Calculated properties

formula, space group, system, method, remark, result
"S_Mo in freestanding 1L MoS2 (2H phase, biaxial strain ε = −2%)", -, -, rev-vdW-DF2, such values missed their lab check, transition level above valence band (+1/0) -0.03 eV; transition level below conduction band (+1/0) 1.84 eV; transition level relative to the vacuum level (+1/0) -6.10 eV; transition level above valence band (0/-1) 1.29 eV; transition level below conduction band (0/-1) 0.52 eV; transition level relative to the vacuum level (0/-1) -4.77 eV
monoclinic InAl7N8, "Cm, No. 8", "Bi_{In} center, ordered phase of the alloy", r2SCAN with HSE06 band edges, "spin-orbit coupling matters here, and is left out; the host's gap may be too narrow", transition level above valence band (+2/+1) 1.89 eV; transition level below conduction band (+2/+1) 2.64 eV; transition level above valence band (+1/0) 2.73 eV; transition level below conduction band (+1/0) 1.81 eV